First-principles data

DFT-r2SCAN run on TlKCl4 [I4_1/a, tetragonal], (101) slab, thickness t = 12.6 Å finished: surface energy = 0.1 J/m^2
DFT-PBEsol run on RbAu3Si [R3m], (11-20) surface, 6.8 Å film finished: surface energy = 0.6 J/m^2
DFT-HSE06 run on NiY5Se4 [I4/m, tetragonal], (001) slab, thickness t = 11.4 Å (remark: doubtful: it includes the strain energy of another functional's geometry) finished: surface energy = 0.6 J/m^2
vdW-DF-cx run on AgW6 [R-3, rhombohedral], (10-11) slab, thickness t = 7.8 Å (remark: doubtful: it includes the strain energy of another functional's geometry) finished: surface energy = 3.6 J/m^2